AuCu3-type lanthanum tristannide
functional: HSE06
DOS near EF (about ±0.4 eV): 0.466 states/eV per atom

CoPt2 (space group I4_1/amd, No. 141), ISPIN = 1
functional: r2SCAN
DOS near EF (about ±0.4 eV): 1.900 states/eV per atom

ZrMo3S2Te6 (space group P3m1, No. 156), lattice parameters set to TiMo3S2Te6 values
functional: rev-vdW-DF2
DOS near EF (about ±0.4 eV): 0.431 states/eV per atom

Ta2RhAuCo2Cd2 (space group P-4m2, No. 115), +3% biaxial (110) strain at constant perpendicular cell length
functional: PBEsol
DOS near EF (about ±0.4 eV): 0.674 states/eV per atom
spin polarization near EF: -1.16 %
highest spin magnetic moment among all atomic sites: 1.131 Bohr magnetons
strain energy Es: 34.66 meV/atom
average in-plane stress (tensile positive): 11.55 GPa

IrP (space group Pnma)
functional: r2SCAN
DOS near EF (about ±0.4 eV): 0.350 states/eV per atom

Ti2NbNi3Cu3Al3 (space group Imm2, No. 44), at p = 10 GPa
functional: HSE06
DOS near EF (about ±0.4 eV): 0.211 states/eV per atom

W5Co2Ni5 (space group C2/m, No. 12)
functional: HSE06
DOS near EF (about ±0.4 eV): 0.606 states/eV per atom

CoIrAl (space group F-43m, No. 216), spin-parallel state
functional: WC
DOS near EF (about ±0.4 eV): 0.764 states/eV per atom
spin polarization near EF: -57.18 %
highest spin magnetic moment among all atomic sites: 1.774 Bohr magnetons

Pd10CdGaAs2 (space group Pmmm, No. 47), (100) plane strained biaxially by -0.5%
functional: r2SCAN
DOS near EF (about ±0.4 eV): 0.297 states/eV per atom
strain energy Es: 0.484 meV/atom
average in-plane stress (tensile positive): -0.930 GPa

Mn3Pt4Ni4 (space group Immm)
functional: r2SCAN
remark: not the ground state
DOS near EF (about ±0.4 eV): 0.841 states/eV per atom
spin polarization near EF: -19.77 %
highest spin magnetic moment among all atomic sites: 3.799 Bohr magnetons

HfRh (space group Pmma), on the lattice of NbRh
functional: AM05
DOS near EF (about ±0.4 eV): 0.681 states/eV per atom

Ir2ZnAl (space group Fm-3m, No. 225)
functional: GAM
remark: doubtful
DOS near EF (about ±0.4 eV): 0.288 states/eV per atom

HfV2SnS8 (space group P2/m), spins alternating (001) planes
functional: rev-vdW-DF2
DOS near EF (about ±0.4 eV): 0.553 states/eV per atom
spin polarization near EF: 5.55 %
highest spin magnetic moment among all atomic sites: 1.017 Bohr magnetons

Cr5B3 (space group I4/mcm), at 6 GPa
functional: HSE06
DOS near EF (about ±0.4 eV): 0.509 states/eV per atom

Co2AlSn (space group P4/mmm), P4/mmm order with 67% unlike pairs
functional: SCAN+rVV10
DOS near EF (about ±0.4 eV): 0.300 states/eV per atom
spin polarization near EF: 16.00 %
highest spin magnetic moment among all atomic sites: 0.840 Bohr magnetons

SrPdSn2 (space group Pnma, No. 62)
functional: MGGAC
remark: doubtful
DOS near EF (about ±0.4 eV): 0.371 states/eV per atom

In2BiO5 (space group C2/c, No. 15)
functional: SCAN+rVV10
DOS near EF (about ±0.4 eV): 0.257 states/eV per atom

Ge10Sn3SiC2 (space group Cm, No. 8), ε_[010] = +3.6%, uniaxial
functional: OFR2
DOS near EF (about ±0.4 eV): 0.181 states/eV per atom

TaNb2Mo3 (space group P4/mmm, No. 123)
functional: r²SCAN+SOC
DOS near EF (about ±0.4 eV): 0.696 states/eV per atom

Cs4RbKBi2 (space group P-62m)
functional: N12
DOS near EF (about ±0.4 eV): 0.881 states/eV per atom

Nb4TiC3 (space group P6_3/mmc, No. 194), at p = 4 GPa
functional: r2SCAN
DOS near EF (about ±0.4 eV): 0.616 states/eV per atom

ZnHg3P8 (space group C2/m, No. 12), (100) plane strained biaxially by -0.75%
functional: HSE06+D3(BJ)
DOS near EF (about ±0.4 eV): 0.139 states/eV per atom

Fe6Al5Ga3 (space group Pm, No. 6)
functional: HSE06
remark: doubtful: the result may owe much to the strain of another method's geometry
DOS near EF (about ±0.4 eV): 0.241 states/eV per atom
spin polarization near EF: -5.71 %

HfVO4 (space group P-42_1m, No. 113), lattice parameters set to HfNbO4 values
functional: LDA+U
DOS near EF (about ±0.4 eV): 0.381 states/eV per atom
spin polarization near EF: 100 %
highest spin magnetic moment among all atomic sites: 1.163 Bohr magnetons

NbRe3S4Se4 (space group P-6m2, No. 187)
functional: r²SCAN+D3(BJ)
DOS near EF (about ±0.4 eV): 0.637 states/eV per atom

Ta11Cr (space group Cmmm, No. 65)
functional: mBEEF
DOS near EF (about ±0.4 eV): 1.256 states/eV per atom

Nb2S5 (space group Pmma, No. 51)
functional: PBEsol
DOS near EF (about ±0.4 eV): 0.558 states/eV per atom

Ta2Sn2S7Se (space group P3m1)
functional: optB86b-vdW
DOS near EF (about ±0.4 eV): 0.320 states/eV per atom

MgLaYAl (space group P-43m)
functional: r2SCAN
DOS near EF (about ±0.4 eV): 0.692 states/eV per atom
E − E(F-43m ordering): 15.03 meV/atom

TaW3Se8 (space group Pmm2, No. 25)
functional: GFN1-xTB (tight binding)
DOS near EF (about ±0.4 eV): 0.352 states/eV per atom

VSnS3Se (space group Ima2, No. 46), (001) plane strained biaxially by -1%
functional: HSE06
DOS near EF (about ±0.4 eV): 0.222 states/eV per atom
spin polarization near EF: 61.39 %
highest spin magnetic moment among all atomic sites: 1.169 Bohr magnetons

La3V2O7 (space group I4/mmm, No. 139)
functional: PBEsol
remark: not the ground state
DOS near EF (about ±0.4 eV): 0.534 states/eV per atom
spin polarization near EF: 25.07 %